Calculated properties

HSE06-D3(BJ)//r2SCAN+rVV10 with a ωB97M-V cluster correction predicts that the reaction GeCl4(g) → GeCl3* + Cl* (dissociative adsorption) at the two atoms of one dimer (bare Si and bare Si) on otherwise H-covered Si(001)-2×1 (2.36 nm² cell) (remark: r2SCAN+rVV10 missed its lab check on barriers) has an activation energy with respect to the adsorbed reactant of 0.28 eV, a ΔETS with reactants at infinite separation as reference of -0.26 eV, a reverse barrier height Eb,rev of 3.21 eV and a maximum uphill energy along the reaction pathway, from any state to any later one of 0.28 eV.
B2GP-PLYP-D3(BJ)//ωB97X-D3(BJ) predicts that the electron-impact fragmentation of Cu(O2CH)2 gas into the positive ion Cu(O2CH)⁺ and the negative ion O2CH⁻ (remark: not checked against measurements) has a 0 K thermochemical threshold energy of 9.22 eV.